Simulation summary

Crystal	Symmetry	Theory	Remark	Result
Tl3W4O12	Im-3m	r2SCAN	-	net moment 0.00 μB/atom
Fm-3m Ar(110) on C2/c Bi2Se3O10(110)	-	r2SCAN+rVV10	-	work of separation 0.122 J/m²; shortest distance across 3.27 Å; interface dipole -0.0961 eV
cubic NaCl(110) grown on rhombohedral SrCN2(01-12), fit 2	-	r2SCAN+rVV10	-	work of separation 0.465 J/m²; shortest distance across 2.44 Å; interface dipole 0.283 eV
MnSc3N4	Pm-3m	r2SCAN	-	largest atomic moment 3.60 μB; magnetisation 0.53 T; size of the spin polarisation at Fermi level 60 %; lead of parallel spins over the best other order 35 meV per magnetic atom
orthorhombic RbO(011) grown on tetragonal AgTcO4(101)	-	r2SCAN+rVV10	-	work of separation 0.685 J/m²; shortest distance across 2.32 Å; interface dipole -3.16 eV
orthorhombic ScAlO3(100) on top of cubic CdS(110)	-	r2SCAN+rVV10 with HSE06 band edges	-	valence offset (film less substrate) -1.90 eV; conduction offset (film less substrate) 2.53 eV
α-CaF2(110) grown on cubic antiperovskite K3OI(100), fit 2	-	r2SCAN+rVV10	-	work of separation 0.866 J/m²; shortest distance across 2.22 Å; interface dipole 0.711 eV
wolframite-type InNbO4(110) grown on cubic CdSe(110)	-	r2SCAN+rVV10	-	work of separation 0.517 J/m²; shortest distance across 2.24 Å; interface dipole -0.186 eV
B2 TbZn(110) grown on cubic BP(110)	-	r2SCAN+rVV10	-	shortest distance across 2.26 Å; interface dipole -1.92 eV
film of rutile-type RuO2(100) on trigonal SiO2(10-10)	-	r2SCAN+rVV10 with HSE06 band edges	this method failed a lab check: a barrier's change between two metals on one substrate	electron barrier 4.54 eV; hole barrier 3.32 eV
cubic LaRu2(100) grown on B1 LiF(100)	-	r2SCAN+rVV10	this method failed a lab check: work of separation	work of separation 0.580 J/m²
I4/mmm SrO2(001) on P4mm BaTiO3(100)	-	r2SCAN+rVV10	-	work of separation 0.739 J/m²; shortest distance across 2.01 Å; interface dipole -0.720 eV
hexagonal Ti(10-10) grown on TiO2(100) [P4_2/mnm]	-	r2SCAN+rVV10	-	shortest distance across 2.05 Å; interface dipole -1.53 eV
cubic SiGe(110) grown on orthorhombic Sr2Sn(100)	-	r2SCAN+rVV10	-	work of separation 1.43 J/m²; shortest distance across 2.62 Å; interface dipole 2.86 eV
Cu host with Ta solute at T = 550 K	-	r2SCAN	-	free energy of segregation to grain boundaries -0.596 eV; segregation energy at the deepest site -0.716 eV; volume added per dissolved atom 7.86 Å³
cubic Na2Se(110) on top of cubic CdTe(110)	-	r2SCAN+rVV10 with HSE06 band edges	-	valence offset (film less substrate) -1.19 eV; conduction offset (film less substrate) 0.469 eV
trigonal MgI2(0001) on top of hexagonal K3P(10-10), fit 2	-	r2SCAN+rVV10 with HSE06 band edges	-	valence offset (film less substrate) -3.59 eV; conduction offset (film less substrate) -0.324 eV
4H SiC(11-20) on top of orthorhombic AlGaN2(100) [wurtzite (11-20)], fit 2	-	r2SCAN+rVV10 with HSE06 band edges	-	valence offset (film less substrate) 1.44 eV; conduction offset (film less substrate) 0.192 eV
P63mc ZnO(11-20) on R-3m RbLaO2(10-14)	-	r2SCAN+rVV10	-	work of separation 1.53 J/m²; shortest distance across 2.00 Å; interface dipole 3.23 eV
tetragonal CoGa3(100) grown on cubic CuI(110)	-	r2SCAN+rVV10	this method failed a lab check: work of separation	work of separation 1.02 J/m²
film of hexagonal Tc(0001) on cubic CaO(100)	-	r2SCAN+rVV10 with HSE06 band edges	this method failed a lab check: a barrier's change between two metals on one substrate	electron barrier 2.17 eV; hole barrier 3.14 eV
α-CaF2(111) on top of hexagonal ZnO(0001)A	-	r2SCAN+rVV10 with HSE06 band edges	-	valence offset (film less substrate) -1.58 eV; conduction offset (film less substrate) 5.39 eV
AuSr on amorphous Al2O3	-	r2SCAN with HSE06 band edges	a learned potential made the glass; doubtful	hole barrier 5.14 eV
cubic InSb(110) on top of rhombohedral InF3(01-12)	-	r2SCAN+rVV10 with HSE06 band edges	-	valence offset (film less substrate) 5.52 eV